Pca2₁ Hf₀.₂₅Zr₀.₇₅O₂ with 6.25% Si on the cation sites, stress-free, one quasi-random Zr23Hf7Si2O64 cell, uniform polarization reversal with oxygen crossing the cation planes, through Pbcm; r2SCAN+rVV10 (remark: this method missed its lab check; a more distorted form of the stress-free polar phase is lower; real films switch at far lower fields); forward-switching intrinsic E_c, from the steepest gradient of the energy–polarization path: 18.7 MV/cm; intrinsic coercive field from the maximum slope of the switching path, backward: 18.2 MV/cm
vacancy-compensated Sr-doped Pca2₁ Hf₀.₅Zr₀.₅O₂, Sr on 6.25% of cation sites and vacancies on 3.12% of O sites, (111) film at -2% biaxial strain, one quasi-random Hf15Zr15Sr2O62 cell, uniform polarization reversal with oxygen crossing the cation planes, through Pbcm; PBEsol (remark: the same calculation in r2SCAN+rVV10 missed its lab check; real films switch at far lower fields); forward-switching intrinsic E_c, from the steepest gradient of the energy–polarization path: 15.4 MV/cm; intrinsic coercive field from the maximum slope of the switching path, backward: 18.0 MV/cm
(Be, Ge)-codoped w-AlN with Be on 12.5% and Ge on 12.5% of cation sites, stress-free, one quasi-random Al36Be6Ge6N48 cell, uniform polarization reversal through the layered hexagonal structure; r2SCAN+rVV10 (remark: this method missed its lab check; real films switch at far lower fields); forward-switching intrinsic E_c, from the steepest gradient of the energy–polarization path: 32.9 MV/cm; intrinsic coercive field from the maximum slope of the switching path, backward: 32.6 MV/cm
vacancy-compensated Ba-doped Pca2₁ Hf₀.₅Zr₀.₅O₂, Ba on 3.12% of cation sites and vacancies on 1.56% of O sites, (111) film at 0% biaxial strain, one quasi-random Zr16Hf15BaO63 cell, uniform polarization reversal with the polar and spacer layers swapping roles; LDA (remark: the same calculation in r2SCAN+rVV10 missed its lab check; real films switch at far lower fields); forward-switching intrinsic E_c, from the steepest gradient of the energy–polarization path: 11.7 MV/cm; intrinsic coercive field from the maximum slope of the switching path, backward: 9.4 MV/cm
polar o-Hf₀.₅Zr₀.₅O₂ co-doped with cation-site Sc (6.25%) and anion-site Cl (3.12%), stress-free, one quasi-random Hf15Zr15Sc2O62Cl2 cell, uniform polarization reversal with oxygen crossing the cation planes, through Pbcm; PBEsol (remark: the same calculation in r2SCAN+rVV10 missed its lab check; real films switch at far lower fields); forward-switching intrinsic E_c, from the steepest gradient of the energy–polarization path: 14.5 MV/cm; intrinsic coercive field from the maximum slope of the switching path, backward: 14.0 MV/cm
wurtzite AlN with Zn on 4.17% of the cation sites and Sn on 4.17% of the cation sites, stress-free, one quasi-random Al44Zn2Sn2N48 cell, uniform polarization reversal through the layered hexagonal structure; LDA (remark: the same calculation in r2SCAN+rVV10 missed its lab check; real films switch at far lower fields); forward-switching intrinsic E_c, from the steepest gradient of the energy–polarization path: 28.5 MV/cm; intrinsic coercive field from the maximum slope of the switching path, backward: 28.8 MV/cm
La/Nb co-substituted Pca2₁ ZrO₂ (La on 6.25% of cation sites, Nb on 6.25% of cation sites), (001) film at -2% biaxial strain, one quasi-random Zr28La2Nb2O64 cell, uniform polarization reversal through the tetragonal structure; PBEsol (remark: the same calculation in r2SCAN+rVV10 missed its lab check; real films switch at far lower fields); forward-switching intrinsic E_c, from the steepest gradient of the energy–polarization path: 7.2 MV/cm; intrinsic coercive field from the maximum slope of the switching path, backward: 7.4 MV/cm
Ca/Ta co-substituted Pca2₁ HfO₂ (Ca on 6.25% of cation sites, Ta on 12.5% of cation sites), stress-free, one quasi-random Hf26Ta4Ca2O64 cell, uniform polarization reversal with oxygen crossing the cation planes, through Pbcm; PBEsol (remark: the same calculation in r2SCAN+rVV10 missed its lab check; real films switch at far lower fields); forward-switching intrinsic E_c, from the steepest gradient of the energy–polarization path: 19.3 MV/cm; intrinsic coercive field from the maximum slope of the switching path, backward: 22.6 MV/cm
vacancy-compensated Be-doped Pca2₁ HfO₂, Be on 3.12% of cation sites and vacancies on 1.56% of O sites, (111) film at 0% biaxial strain, one quasi-random Hf31BeO63 cell, uniform polarization reversal with oxygen crossing the cation planes, through Pbcm; PBEsol (remark: the same calculation in r2SCAN+rVV10 missed its lab check; real films switch at far lower fields); forward-switching intrinsic E_c, from the steepest gradient of the energy–polarization path: 25.6 MV/cm; intrinsic coercive field from the maximum slope of the switching path, backward: 18.5 MV/cm
(Sr, Ge)-codoped w-AlN with Sr on 8.33% and Ge on 8.33% of cation sites, stress-free, one quasi-random Al40Sr4Ge4N48 cell, uniform polarization reversal through the layered hexagonal structure; PBEsol (remark: the same calculation in r2SCAN+rVV10 missed its lab check; real films switch at far lower fields); forward-switching intrinsic E_c, from the steepest gradient of the energy–polarization path: 32.2 MV/cm; intrinsic coercive field from the maximum slope of the switching path, backward: 32.5 MV/cm
Pca2₁ HfO₂ with 12.5% Ce on the cation sites, (111) film at -2% biaxial strain, one quasi-random Hf28Ce4O64 cell, uniform polarization reversal with the polar and spacer layers swapping roles; r2SCAN+rVV10 (remark: this method missed its lab check; real films switch at far lower fields); forward-switching intrinsic E_c, from the steepest gradient of the energy–polarization path: 10.4 MV/cm; intrinsic coercive field from the maximum slope of the switching path, backward: 8.7 MV/cm
Pca2₁ Hf₀.₇₅Zr₀.₂₅O₂ with 6.25% Ti on the cation sites, stress-free, one quasi-random Hf23Zr7Ti2O64 cell, uniform polarization reversal with oxygen crossing the cation planes, through Pbcm; r²SCAN (remark: the same calculation in r2SCAN+rVV10 missed its lab check; real films switch at far lower fields); forward-switching intrinsic E_c, from the steepest gradient of the energy–polarization path: 16.4 MV/cm; intrinsic coercive field from the maximum slope of the switching path, backward: 16.5 MV/cm
Pca2₁ Hf₀.₂₅Zr₀.₇₅O₂ with 3.12% Ti on the cation sites, stress-free, one quasi-random Zr24Hf7TiO64 cell, uniform polarization reversal with oxygen crossing the cation planes, through Pbcm; r²SCAN (remark: the same calculation in r2SCAN+rVV10 missed its lab check; real films switch at far lower fields); forward-switching intrinsic E_c, from the steepest gradient of the energy–polarization path: 14.7 MV/cm; intrinsic coercive field from the maximum slope of the switching path, backward: 14.7 MV/cm
polar orthorhombic (Pca21) ZrO₂, (101) film at 0% biaxial strain, uniform polarization reversal with oxygen crossing the cation planes, through Pbcm; r²SCAN (remark: the same calculation in r2SCAN+rVV10 missed its lab check; real films switch at far lower fields); forward-switching intrinsic E_c, from the steepest gradient of the energy–polarization path: 15.0 MV/cm; intrinsic coercive field from the maximum slope of the switching path, backward: 15.0 MV/cm
Ge/Ce co-substituted Pca2₁ Hf₀.₅Zr₀.₅O₂ (Ge on 3.12% of cation sites, Ce on 3.12% of cation sites), stress-free, one quasi-random Hf15Zr15GeCeO64 cell, uniform polarization reversal through the tetragonal structure; PBEsol (remark: the same calculation in r2SCAN+rVV10 missed its lab check; real films switch at far lower fields); forward-switching intrinsic E_c, from the steepest gradient of the energy–polarization path: 11.5 MV/cm; intrinsic coercive field from the maximum slope of the switching path, backward: 9.6 MV/cm
vacancy-compensated Gd-doped Pca2₁ HfO₂, Gd on 12.5% of cation sites and vacancies on 3.12% of O sites, (001) film at 0% biaxial strain, one quasi-random Hf28Gd4O62 cell, uniform polarization reversal with the polar and spacer layers swapping roles; PBEsol (remark: the same calculation in r2SCAN+rVV10 missed its lab check; real films switch at far lower fields); forward-switching intrinsic E_c, from the steepest gradient of the energy–polarization path: 9.1 MV/cm; intrinsic coercive field from the maximum slope of the switching path, backward: 1.7 MV/cm
Pca2₁ ZrO₂ with 12.5% Ce on the cation sites, (111) film at +2% biaxial strain, one quasi-random Zr28Ce4O64 cell, uniform polarization reversal with the polar and spacer layers swapping roles; PBEsol (remark: the same calculation in r2SCAN+rVV10 missed its lab check; real films switch at far lower fields); forward-switching intrinsic E_c, from the steepest gradient of the energy–polarization path: 4.3 MV/cm; intrinsic coercive field from the maximum slope of the switching path, backward: 3.8 MV/cm
P-doped wurtzite Al₀.₆₇Sc₀.₃₃N (2.08% anion substitution), stress-free, one quasi-random Al32Sc16PN47 cell, uniform polarization reversal through the layered hexagonal structure; r2SCAN+rVV10 (remark: this method missed its lab check; real films switch at far lower fields); forward-switching intrinsic E_c, from the steepest gradient of the energy–polarization path: 14.5 MV/cm; intrinsic coercive field from the maximum slope of the switching path, backward: 14.0 MV/cm
vacancy-compensated Mg-doped Pca2₁ Hf₀.₇₅Zr₀.₂₅O₂, Mg on 6.25% of cation sites and vacancies on 3.12% of O sites, stress-free, one quasi-random Hf23Zr7Mg2O62 cell, uniform polarization reversal through the tetragonal structure; LDA (remark: the same calculation in r2SCAN+rVV10 missed its lab check; real films switch at far lower fields); forward-switching intrinsic E_c, from the steepest gradient of the energy–polarization path: 10.3 MV/cm; intrinsic coercive field from the maximum slope of the switching path, backward: 9.7 MV/cm
polar orthorhombic (Pca21) HfO2 with Sr on 3.12% of the cation sites and compensating vacancies on 1.56% of the O sites, (001) film at +2% biaxial strain, one quasi-random Hf31SrO63 cell, uniform polarization reversal with the polar and spacer layers swapping roles; PBEsol (remark: the same calculation in r2SCAN+rVV10 missed its lab check; real films switch at far lower fields); forward-switching intrinsic E_c, from the steepest gradient of the energy–polarization path: 21.1 MV/cm; intrinsic coercive field from the maximum slope of the switching path, backward: 15.7 MV/cm
wurtzite ZnO with 8.33% Li on the cation sublattice compensated by V_O on 4.17% of O sites, stress-free, one quasi-random Zn44Li4O46 cell, uniform polarization reversal through the layered hexagonal structure; LDA (remark: the same calculation in r2SCAN+rVV10 missed its lab check; real films switch at far lower fields); forward-switching intrinsic E_c, from the steepest gradient of the energy–polarization path: 17.4 MV/cm; intrinsic coercive field from the maximum slope of the switching path, backward: 16.8 MV/cm
vacancy-compensated La-doped Pca2₁ HfO₂, La on 6.25% of cation sites and vacancies on 1.56% of O sites, (111) film at -3% biaxial strain, one quasi-random Hf30La2O63 cell, uniform polarization reversal with oxygen crossing the cation planes, through Pbcm; PBEsol (remark: the same calculation in r2SCAN+rVV10 missed its lab check; real films switch at far lower fields); forward-switching intrinsic E_c, from the steepest gradient of the energy–polarization path: 14.3 MV/cm; intrinsic coercive field from the maximum slope of the switching path, backward: 16.1 MV/cm
polar o-phase ZrO₂ (Pca21, No. 29) with anion-site fractions of 1.56% N and 1.56% Cl, stress-free, Zr32O62NCl cell, uniform polarization reversal through the tetragonal structure; r2SCAN+rVV10 (remark: this method missed its lab check; real films switch at far lower fields); forward-switching intrinsic E_c, from the steepest gradient of the energy–polarization path: 11.0 MV/cm; intrinsic coercive field from the maximum slope of the switching path, backward: 10.4 MV/cm
(Mg, Hf)-codoped w-AlN with Mg on 8.33% and Hf on 8.33% of cation sites, (0001) film at -1% biaxial strain, one quasi-random Al40Mg4Hf4N48 cell, uniform polarization reversal through the layered hexagonal structure; PBEsol (remark: the same calculation in r2SCAN+rVV10 missed its lab check; real films switch at far lower fields); forward-switching intrinsic E_c, from the steepest gradient of the energy–polarization path: 31.0 MV/cm; intrinsic coercive field from the maximum slope of the switching path, backward: 30.1 MV/cm